Calculated properties

Task: estimate the r2SCAN+rVV10 result for FE Hf0.5Zr0.5O2(111) (Pca2_1) between (111)-oriented iridium plates with no voltage across them (6 cation planes thick, ordered alloy, fcc Ir strained to fit the film, abrupt single-domain model, polarization counted from cubic fluorite, with 1/2 N added for each outermost cation at its top interface) (remark: not checked against measurements; such voltages were far off in lab checks, mostly with the wrong sign).
Answer: top-minus-bottom electron barrier asymmetry at D = 0, expressed as a voltage 0.36 V